Computed values

Formula  System  Theory  Remark  Result
free-standing HfO₂ slab (parent phase: monoclinic P21/c, orientation: (1̄01), cation layers: 8)  35 Å² surface cell, 2 H₂O added to each of the top and bottom faces  one-shot HSE06 on r²SCAN+rVV10 orbitals and geometries  not checked against measurements; sensitive to the arrangement of H; the k-mesh can miss a band edge  electron affinity E_vac − EC (bulk EC, avg. of both faces) 1.53 eV
free-standing (001) slab of polar orthorhombic (Pca21) ZrO₂ with 12 cation layers  P ∥ c, 1×2 cell, 1 O²⁻ moved (P− face → P+ face) per 53 Å²  r²SCAN+rVV10  not checked against measurements; the k-mesh can miss a band edge  E_vac − E_CBM(bulk) at the positive polar face 3.06 eV; EA (bulk band edge, negative polar face) 3.28 eV
free-standing Hf₀.₅Zr₀.₅O₂ slab (parent phase: monoclinic P21/c, orientation: (010), cation layers: 6)  alternating Hf and Zr planes, +3% biaxial strain, clean surfaces  one-shot HSE06 on r²SCAN+rVV10 orbitals and geometries  not checked against measurements; the k-mesh can miss a band edge  χ (from bulk CBM, face with higher E_vac) 3.40 eV; electron affinity from the bulk CBM at the surface with the lower vacuum level 3.32 eV
brookite TiO₂(100) (Pbca, free-standing slab, 6 cation layers)  Miller indices based on a 9.2 × 5.4 × 5.1 Å unit cell, replacement of 3 O with 2 N, 1 such per 28 Å² cell on each surface  one-shot HSE06 on r²SCAN+rVV10 orbitals and geometries  not checked against measurements; one-shot gaps come out too wide in this compound; the k-mesh can miss a band edge  mean electron affinity of the two faces 3.30 eV; calculated energy band gap (counting any surface states) 3.68 eV